Hf-doped layered hexagonal AlN with charge-compensating cation vacancies (Hf on 6.25%, vacancies on 2.08% of cation sites), layers held flat, clamped to the wurtzite phase's (0001) plane at +3% biaxial strain, one quasi-random Al44Hf3N48 cell | r2SCAN+rVV10 | mean atomic charge of Al from Bader analysis: 2.52 e | mean atomic charge of Hf from Bader analysis: 2.34 e | mean atomic charge of N from Bader analysis: -2.46 e